| Formula | Space group | System | Method | Ionization potential (IP) [eV] |
|---|---|---|---|---|
| ScAl$_9$N$_{10}$ | P3m1, #156 | (11$\bar{2}$0)-oriented surface | DFT (r2SCAN) | 5.3 |
| HfSnO4 | Amm2 | (010) surface | DFT (r2SCAN) | 7.5 |
| RaBaGaTaO$_6$ | F$\bar{4}$3m, #216 | (110)-oriented surface | DFT (r2SCAN) | 6.0 |
| inverse spinel MgAl$_2$O$_4$ | P4$_1$22, #91 | (110)-oriented surface | DFT (r2SCAN) | 6.4 |